First-principles data

Li2TaNbO6 (No. 146), manganese on the lithium site (Mn_Li) (site 1 of 2), 1/8 substitution; PBEsol; lattice constant a: 5.169 Å; cell parameter along the c axis: 13.82 Å; average bond length at the dopant site (6 nearest neighbors): 2.175 Å; per-atom volume change ΔV/V_0: 1.448 %
Hg3Zn3Se5Te (P3m1), Bi substituting for Se (site 5 of 5), 6.67% Bi; r2SCAN; lattice constant a: 4.196 Å; cell parameter along the c axis: 21.35 Å; average bond length at the dopant site (4 nearest neighbors): 2.837 Å; per-atom volume change ΔV/V_0: 0.457 %